## tetragonal Fe4 Ti5 Zn1 (P4/mmm)
r²SCAN results
ΔHf: -0.2 eV per atom

## cubic Hf1 Ir1 Mn1 Rh1 (F-43m)
r²SCAN results
ΔHf: -0.8 eV per atom

## tetragonal Ir1 Pt2 Sc1 (P4/mmm)
r²SCAN results
ΔHf: -0.9 eV per atom

## orthorhombic Ag3 Al8 La3 (Immm)
r²SCAN results
ΔHf: -0.4 eV per atom

## orthorhombic Fe1 Mn1 Zr6 (Amm2)
r²SCAN results
ΔHf: 0.0 eV per atom

## BaAu2SnSe4 (C2221)
r²SCAN+rVV10 results
ΔHf: -0.8 eV per atom

## orthorhombic C8H14I2N2 (Cmce)
r²SCAN+rVV10 results
ΔHf: -0.2 eV per atom

## Tl2Cr2SnSe6 (C2/m)
r²SCAN+rVV10 results
ΔHf: -0.7 eV per atom

## orthorhombic K1 P1 Ra1 (Pnma)
r²SCAN+rVV10 results
ΔHf: -0.8 eV per atom

## tetragonal Rh5 Ru1 (P4/mmm)
r²SCAN results
ΔHf: 0.0 eV per atom

## cubic Ba1 In1 O6 Sb1 Sr1 (F-43m)
r²SCAN results
ΔHf: -2.4 eV per atom

## Tl2NiPu3O12 (P-1)
r²SCAN+U results
ΔHf: -2.0 eV per atom

## orthorhombic Hf1 Pd4 Pt3 (Immm)
r²SCAN results
ΔHf: -0.6 eV per atom

## tetragonal F11 Sr1 Tc2 (I4/mcm)
r²SCAN results
ΔHf: -2.8 eV per atom

## LaMgNiAl (Amm2)
r²SCAN results
ΔHf: -0.4 eV per atom

## monoclinic Ag3 Li1 Te2 (C2/m)
r²SCAN results
ΔHf: -0.3 eV per atom

## cubic Ag1 Ga1 In1 (F-43m)
r²SCAN results
ΔHf: 0.0 eV per atom

## cubic Cl6 Cs2 Mn1 Sn1 (Fm-3m)
r²SCAN+U+rVV10 results
ΔHf: -1.8 eV per atom

## orthorhombic Cd1 F5 Rb1 Tl2 (Immm)
r²SCAN results
ΔHf: -2.3 eV per atom

## hexagonal Co3 Ge1 Zr2 (P6_3/mmc)
r²SCAN results
ΔHf: -0.4 eV per atom

## orthorhombic Ag4 Cl7 Cs1 (Immm)
r²SCAN+rVV10 results
ΔHf: -1.0 eV per atom

## rhombohedral Po1 Se8 Sn3 (R-3m)
r²SCAN+rVV10 results
ΔHf: -0.3 eV per atom

## monoclinic C3H8N4O2 (P2_1/c)
r²SCAN+rVV10 results
ΔHf: -0.2 eV per atom

## triclinic C20H11F2NO2 (P-1)
r²SCAN+rVV10 results
ΔHf: -0.2 eV per atom